| Crystal | Space group | Case | Functional | Remark | Result |
|---|---|---|---|---|---|
| α-SrSiO3 | - | substitutional indium impurity at the strontium site (site 2 of 2), 1 in every 6 substituted | HSE | - | ΔE_sub 5.79 eV |
| YScAgCu | P4mm, No. 99 | (1 1 0) surface, 9.5-Å-thick slab | HSE | - | work function φ 3.34 eV |
| WV2IrO8 | Imm2 | (100) surface, 9.8 Å film | vdW-DF-C09 | - | magnetization M 0.11 μ_B/atom |
| FrNa2LiCu2P2 | C2/m, No. 12 | - | BEEF-vdW | - | harmonic mean of the directional hole effective masses 0.581 m_0 |
| ZrCoSi | P21/m, No. 11 | - | SG4 | - | electronic DOS in a window of about ±0.4 eV centered on the Fermi energy 0.709 states/eV per atom |
| ScBi4SbTe9 | Cm, No. 8 | substitutional germanium impurity at the bismuth site (site 3 of 4), 1 in every 12 substituted | PET-MAD-S 1.6 (machine-learned potential) | doubtful: it includes the strain energy of another functional's geometry | ΔE_sub 0.69 eV |
| α-cristobalite SiO2 | P41212 | Fe substituting for Si, 12.5% Fe | r²SCAN | - | M_tot per cell 4 μ_B; largest atomic spin magnetic moment 3.084 μ_B |
| HfTi3C3N | R3m, No. 160 | substitutional lead impurity at the titanium site (site 2 of 3), doped with 8.33% lead | LAK | - | electronic DOS in a window of about ±0.4 eV centered on the Fermi energy 0.217 states/eV per atom |